| Crystal | Symmetry | System | Theory | Anisotropic Eliashberg Tc [K] | measured |
|---|---|---|---|---|---|
| Pb | Fm-3m | mu star: 0.09 | anisotropic Eliashberg theory in PBEsol | 5.7 | superconducting temperature = 7.19 K (bulk) |